crystal & system & functional & remark & result \\
\hline
amorphous InGaZnO4 cooled from the melt at 3 K/ps & In atom (bonded to 5 O at 2.09 to 2.31 Å), undefected host, quenched structure no. 5 & r2SCAN with semicore states & such values missed their lab check, which had only other elements; a learned potential made the glass & quadrupole coupling C_Q of ¹¹⁵In -154 MHz \\
amorphous In-Ga oxide (In:Ga = 1:1) & In atom (bonded to 5 O; 3.63 Å from the defect) at an O vacancy holding two H (charge 0; as two H on metals; the missing O was bonded to 1 In and 2 Ga; nearest metals Ga at 1.9 Å, Ga at 2.0 Å, In at 2.2 Å, In at 3.5 Å and Ga at 3.7 Å) & HSE06 on r2SCAN geometries & such values missed their lab check, which had only other elements; a learned potential made the glass & quadrupole coupling C_Q of ¹¹⁵In -193 MHz \\
amorphous indium gallium zinc oxide with an atomic ratio of In:Ga:Zn = 5:1:6 & In atom (bonded to 4 O and 1 H; to 5 O without the defect; 1.95 Å from the defect) at an O vacancy holding one H (charge +1; as H on metal; the missing O was bonded to 2 In and 2 Zn; nearest metals Zn at 2.2 Å, In at 2.2 Å, Zn at 2.6 Å, Zn at 2.6 Å and In at 2.7 Å) & HSE06 on r2SCAN geometries & such values missed their lab check, which had only other elements; a learned potential made the glass & quadrupole coupling C_Q of ¹¹⁵In 290 MHz \\
a-InZnO (In:Zn = 5:1) & In atom (neighbours O at 2.01, 2.04, 2.09 and 2.10 Å; nearest metal In at 3.16 Å; 2.5 Å from the defect) at interstitial H (charge +1; as a hydroxyl; nearest metals In at 2.5 Å, In at 2.7 Å, In at 2.8 Å, In at 2.8 Å and In at 2.9 Å) & HSE06 on r2SCAN geometries & such values missed their lab check, which had only other elements; a learned potential made the glass & quadrupole coupling C_Q of ¹¹⁵In -226 MHz; field-gradient asymmetry η 0.33 \\
a-In2O3 & In atom (bonded to 6 O at 2.08 to 2.54 Å), undefected host, quenched structure no. 1 & r²SCAN & such values missed their lab check, which had only other elements; a learned potential made the glass; the sign means little, as η is near 1 & quadrupole coupling C_Q of ¹¹⁵In 139 MHz; field-gradient asymmetry η 0.94 \\
amorphous indium gallium zinc oxide with an atomic ratio of In:Ga:Zn = 2:1:1 & In atom (bonded to 5 O; 3.27 Å from the defect) at interstitial H (charge -1; as H on metal; nearest metals Zn at 1.7 Å, In at 2.0 Å, Ga at 2.7 Å, In at 3.2 Å and In at 3.3 Å) & r²SCAN & such values missed their lab check, which had only other elements; a learned potential made the glass; usually not the lowest form at this charge & quadrupole coupling C_Q of ¹¹⁵In -305 MHz; field-gradient asymmetry η 0.28 \\
amorphous In-Ga-Zn oxide (In:Ga:Zn = 3:1:1) & In atom (bonded to 5 O; to 6 O without the defect; 2.01 Å from the defect) at an O vacancy (charge 0; the missing O was bonded to 3 In; nearest metals In at 1.9 Å, In at 1.9 Å, In at 2.0 Å, Ga at 3.5 Å and In at 3.8 Å) & LAK on r2SCAN geometries & such values missed their lab check, which had only other elements; a learned potential made the glass; the sign means little, as η is near 1 & quadrupole coupling C_Q of ¹¹⁵In 135 MHz \\
amorphous In-Zn oxide (In:Zn = 1:3) & In atom (bonded to 5 O; to 6 O without the defect; 2.66 Å from the defect) at an O vacancy (charge +2; the missing O was bonded to 2 In and 2 Zn; nearest metals Zn at 1.8 Å, Zn at 2.4 Å, In at 2.6 Å, Zn at 2.6 Å and In at 2.7 Å) & LAK on r2SCAN geometries & such values missed their lab check, which had only other elements; a learned potential made the glass & quadrupole coupling C_Q of ¹¹⁵In 331 MHz \\
a-InZnO (In:Zn = 1:5) & In atom (bonded to 5 O; 3.55 Å from the defect) at an O vacancy holding two H (charge 0; as two H on metals; the missing O was bonded to 3 In; nearest metals In at 2.0 Å, In at 2.3 Å, In at 2.8 Å, Zn at 3.5 Å and Zn at 3.6 Å) & r²SCAN & such values missed their lab check, which had only other elements; a learned potential made the glass & quadrupole coupling C_Q of ¹¹⁵In 233 MHz; field-gradient asymmetry η 0.43 \\
amorphous indium gallium zinc oxide with an atomic ratio of In:Ga:Zn = 4:1:1 & In atom (bonded to 4 O at 1.99 to 2.06 Å), undefected host, quenched structure no. 2 & LAK on r2SCAN geometries & such values missed their lab check, which had only other elements; a learned potential made the glass & quadrupole coupling C_Q of ¹¹⁵In -128 MHz \\
amorphous indium gallium zinc oxide with an atomic ratio of In:Ga:Zn = 2:1:2 & In atom (bonded to 6 O at 2.12 to 2.24 Å), undefected host, quenched structure no. 3 & HSE06 on r2SCAN geometries & such values missed their lab check, which had only other elements; a learned potential made the glass & quadrupole coupling C_Q of ¹¹⁵In -188 MHz \\
a-InZnO (In:Zn = 1:1) & In atom (bonded to 6 O; 2.81 Å from the defect) at interstitial H (charge +1; as a hydroxyl; nearest metals Zn at 2.4 Å, Zn at 2.6 Å, In at 2.6 Å, In at 2.8 Å and In at 3.0 Å) & HSE06 on r2SCAN geometries & such values missed their lab check, which had only other elements; a learned potential made the glass & quadrupole coupling C_Q of ¹¹⁵In -161 MHz \\
a-InZnO (In:Zn = 2:1) & In atom (bonded to 5 O and 1 H; to 5 O without the defect; 2.10 Å from the defect) at interstitial H (charge -1; as H on metal; nearest metals Zn at 1.6 Å, In at 2.1 Å, In at 3.1 Å, In at 3.6 Å and Zn at 3.6 Å) & HSE06 on r2SCAN geometries & such values missed their lab check, which had only other elements; a learned potential made the glass; usually not the lowest form at this charge & quadrupole coupling C_Q of ¹¹⁵In -216 MHz \\
a-InGaO (In:Ga = 2:1) & In atom (bonded to 6 O; 3.92 Å from the defect) at an O vacancy holding one H (charge +1; as H on metal; the missing O was bonded to 3 In and 1 Ga; nearest metals In at 2.1 Å, Ga at 2.1 Å, In at 2.4 Å, In at 2.6 Å and In at 3.3 Å) & HSE06 on r2SCAN geometries & such values missed their lab check, which had only other elements; a learned potential made the glass & quadrupole coupling C_Q of ¹¹⁵In 124 MHz \\
a-InGaO (In:Ga = 1:2) & In atom (bonded to 5 O and 1 H; to 6 O without the defect; 2.08 Å from the defect) at an O vacancy holding two H (charge +2; as one H on metal and a hydroxyl; the missing O was bonded to 1 In and 2 Ga; nearest metals Ga at 1.8 Å, In at 2.1 Å, Ga at 2.2 Å, In at 3.3 Å and Ga at 3.6 Å) & HSE06 on r2SCAN geometries & such values missed their lab check, which had only other elements; a learned potential made the glass; the structure isn't a minimum in HSE06 & quadrupole coupling C_Q of ¹¹⁵In 396 MHz \\
amorphous indium gallium zinc oxide with an atomic ratio of In:Ga:Zn = 2:2:1 & In atom (bonded to 6 O at 2.05 to 2.36 Å), undefected host, quenched structure no. 4 & r²SCAN & such values missed their lab check, which had only other elements; a learned potential made the glass & quadrupole coupling C_Q of ¹¹⁵In 77 MHz; field-gradient asymmetry η 0.22 \\
amorphous indium gallium zinc oxide with an atomic ratio of In:Ga:Zn = 5:1:3 & In atom (bonded to 6 O; 3.95 Å from the defect) at an O vacancy holding one H (charge -1; as H on metal; the missing O was bonded to 2 In, 1 Ga and 1 Zn; nearest metals In at 1.8 Å, In at 1.9 Å, In at 2.7 Å, In at 3.3 Å and Ga at 3.6 Å) & HSE06 on r2SCAN geometries & such values missed their lab check, which had only other elements; a learned potential made the glass; it may ionize in a larger cell; metals trap two of the electrons, and in HSE06 such forms are almost never as stable as charge +1 & quadrupole coupling C_Q of ¹¹⁵In -243 MHz \\
a-InGaO (In:Ga = 3:1) & In atom (bonded to 6 O; 3.73 Å from the defect) at interstitial H (charge +1; as a hydroxyl; nearest metals In at 2.4 Å, Ga at 2.6 Å, In at 2.7 Å, In at 2.9 Å and Ga at 3.2 Å) & r²SCAN & such values missed their lab check, which had only other elements; a learned potential made the glass & quadrupole coupling C_Q of ¹¹⁵In -239 MHz; field-gradient asymmetry η 0.51 \\
amorphous In-Ga-Zn oxide (In:Ga:Zn = 3:1:2) & In atom (bonded to 5 O; to 6 O without the defect; 2.65 Å from the defect) at an O vacancy (charge +2; the missing O was bonded to 1 In, 1 Ga and 2 Zn; nearest metals Zn at 2.3 Å, In at 2.7 Å, Zn at 2.7 Å, Ga at 2.9 Å and Ga at 3.3 Å) & r²SCAN & such values missed their lab check, which had only other elements; a learned potential made the glass & quadrupole coupling C_Q of ¹¹⁵In 223 MHz; field-gradient asymmetry η 0.27 \\
a-InZnO (In:Zn = 1:2) & In atom (bonded to 5 O at 2.09 to 2.24 Å), undefected host, quenched structure no. 1 & HSE06 on r2SCAN geometries & such values missed their lab check, which had only other elements; a learned potential made the glass & quadrupole coupling C_Q of ¹¹⁵In 230 MHz \\
amorphous indium gallium zinc oxide with an atomic ratio of In:Ga:Zn = 10:1:1 & In atom (bonded to 6 O at 2.12 to 2.40 Å), undefected host, quenched structure no. 4 & r2SCAN with semicore states & such values missed their lab check, which had only other elements; a learned potential made the glass & quadrupole coupling C_Q of ¹¹⁵In -201 MHz \\
amorphous In-Ga-Zn oxide (In:Ga:Zn = 1:2:1) & In atom (bonded to 6 O; 3.66 Å from the defect) at an O vacancy (charge 0; the missing O was bonded to 1 Ga and 3 Zn; nearest metals Zn at 1.5 Å, Zn at 1.6 Å, Zn at 1.6 Å, Ga at 2.7 Å and In at 3.5 Å) & LAK on r2SCAN geometries & such values missed their lab check, which had only other elements; a learned potential made the glass & quadrupole coupling C_Q of ¹¹⁵In -202 MHz \\
amorphous indium gallium zinc oxide with an atomic ratio of In:Ga:Zn = 4:2:3 & In atom (bonded to 6 O at 2.09 to 2.51 Å), undefected host, quenched structure no. 1 & LAK on r2SCAN geometries & such values missed their lab check, which had only other elements; a learned potential made the glass & quadrupole coupling C_Q of ¹¹⁵In -235 MHz \\
amorphous indium gallium zinc oxide with an atomic ratio of In:Ga:Zn = 3:2:1 & In atom (bonded to 6 O at 2.13 to 2.33 Å), undefected host, quenched structure no. 2 & r2SCAN with semicore states & such values missed their lab check, which had only other elements; a learned potential made the glass & quadrupole coupling C_Q of ¹¹⁵In 200 MHz \\